DFT results

Formula; Symmetry; Case; Theory; Remark; Result; experiment
C14 TaFe2; -; -; r2SCAN; -; "D(E) averaged from about 0.4 eV below to about 0.4 eV above EF 0.899 states/eV per atom; electron spin polarization in an energy window around EF 18.78 %; largest single-site spin moment (m_max) 2.422 Bohr magnetons"; -
Al5GaSe6; -; 2D form; optB86b-vdW; doubtful: it includes the strain energy of another functional's geometry; ΔEf -0.65 eV per atom; -
monoclinic ordered In0.5Ga0.25Al0.25Sb; Cm; -; PBE; -; ΔEf -0.13 eV per atom; -
cubic CaSO4; F-43m; (110)-oriented surface, 6.0 Å film; PBEsol; -; ionisation energy 7.45 eV; -
B2 NiMn; -; -; PBEsol; -; magnetic moment per atom 2.16 μ_B/atom; -
orthorhombic ZnSn2O5; Cmcm; (001)-oriented surface, 5.2 Å film; PBE+D3; doubtful: it includes the strain energy of another functional's geometry; surface energy 1.97 J m⁻²; -
TiSi2-type TiGe2; -; (001)-oriented surface, 4.4 Å film; PBE; -; electron work function 3.80 eV; -
trigonal Li2F; P-3m1; (11-20)-oriented surface, 7.2 Å film; SevenNet-0 (machine-learned potential); -; surface energy 0.32 J m⁻²; -
monoclinic ordered Sn0.5Ge1.5SiN4; Pm; neutral N(Ge) defect (site 2 of 3), 28-atom cell; PBE; -; "mean outward displacement of first-shell atoms from the defect site 0.014 Å; maximum host-atom displacement 0.428 Å"; -
ZrNbN2; P-6m2; -; PET-OMat-S (machine-learned potential); -; ΔEf -1.41 eV per atom; -
monoclinic ordered In0.75Ga0.25N; Pm; neutral V(N) defect (site 3 of 8), 32-atom cell; PBE; -; "mean outward displacement of first-shell atoms from the defect site 0.067 Å; maximum host-atom displacement 0.295 Å"; -
rhombohedral AgTaO3; R-3c; (11-20)-oriented surface, 5.5 Å film; PBEsol; -; calculated Eg 2.20 eV; -
monoclinic Sc2Ti2O7; C2/m; Mg(Sc) defect, 25% Mg; r2SCAN; -; "unit-cell parameter a 6.358 Å; cell parameter along the b axis 8.876 Å; lattice parameter c 5.177 Å; average bond length at the dopant site (6 nearest neighbors) 2.139 Å; volumetric strain based on volume per atom -0.706 %"; -
orthorhombic ordered FeSe0.5Te0.5; Pmmn; (100)-oriented surface, 7.8 Å film; PBE; -; electron work function 4.43 eV; -
rock-salt ZnO; Fm-3m; (001) surface, 10.7 Å film; PBEsol; -; calculated direct band gap 2.200 eV; bulk ZnO (wurtzite, P63mc): band gap 3.2 eV
monoclinic TiW6; C2/m; (110)-oriented surface, 4.3 Å film; PBEsol; -; D(E) averaged from about 0.2 eV below to about 0.2 eV above EF 1.063 states/eV per atom; -
orthorhombic Si4C3Ge; Amm2; Sb(Ge) defect, 1 in 4; r2SCAN+SOC; -; D(E) averaged from about 0.4 eV below to about 0.4 eV above EF 0.088 states/eV per atom; -
orthorhombic FeCoNi2; Pmmm; (110)-oriented surface, 8.0 Å film; PW91; -; electron work function 4.88 eV; -
theta-Al2O3; C2/m; (100) surface, 17.4 Å film; PBE; -; CBM depth below vacuum 2.60 eV; Al2O3 (phase not stated): electron affinity 1.92 eV
orthorhombic TaW3Se8; Pmm2; -; r2SCAN; doubtful: it includes the strain energy of another functional's geometry; ΔEf -0.65 eV per atom; -
monoclinic SnC; C2/m; -; PBE; -; volume per atom 17.0 Å³/atom; -
tetragonal PrSbTe; P4/nmm; -; r2SCAN+rVV10; doubtful: it includes the strain energy of another functional's geometry; ΔEf -1.49 eV per atom; -
tetragonal AlBN2; P-4m2; -; PBEsol; doubtful: the cell and its end members may not have kept one structure; enthalpy of mixing ΔH_mix from the F-43m end members BN and AlN 335.9 meV atom⁻¹; -
monoclinic Mn3VIn2B4; Cm; -; LDA; -; magnetic moment per atom 0.11 μ_B/atom; -
ScInSe3; P3m1; -; LDA; -; directionally averaged hole effective mass (harmonic mean) 0.365 m₀; -
monoclinic Si2CGe; Cm; -; PBE; -; D(E) averaged from about 0.2 eV below to about 0.2 eV above EF 0.121 states/eV per atom; -
orthorhombic ordered Mg0.75Hg0.25O; Cmmm; neutral Hg(Mg) defect (site 1 of 2), 32-atom cell, from the pure elements; PBE+D3(BJ); doubtful: it includes the strain energy of another functional's geometry; E_form 4.30 eV; -
quartz (SiO2); P3121; (0001)-oriented surface, 9.2 Å film; optB88-vdW; -; CBM depth below vacuum 4.96 eV; SiO2 (amorphous): electron affinity 0.9 eV (300 K, approximate)
TaVP2; Imm2; (010) surface, 4.9 Å film; PBE; -; electron work function 4.71 eV; -
rhombohedral SbAs; R3m; -; LDA; doubtful; D(E) averaged from about 0.2 eV below to about 0.2 eV above EF 0.071 states/eV per atom; -
trigonal SrMg2CS; P3m1; -; PBEsol; -; "calculated maximum bandgap in the neighbourhood of the Fermi energy 0.983 eV; calculated HOMO-LUMO gap 0.983 eV"; -
trigonal ordered W0.5Mo0.5STe; P3m1; As(Te) defect (next to 3 W), 1 in 8; MACE-MPA-0+D3(BJ) (machine-learned potential); -; substitution energy -0.23 eV; -